DFT results

Compound; Space group; System; Method; Remark; Result
Ga3Cu3Se2Te4; No. 9; neutral Te monovacancy (site 4 of 4), supercell size: 24 atoms; HISS; -; "calculated widest DOS gap near the Fermi level EF 1.069 eV; calculated HOMO-LUMO energy gap ΔEHL 1.069 eV"
6H-barium ruthenate; -; substitutional P on the O site (site 2 of 2), 1/18 substitution; hybrid DFT (HSE06); doubtful: it includes the strain energy of another functional's geometry; substitutional energy 4.08 eV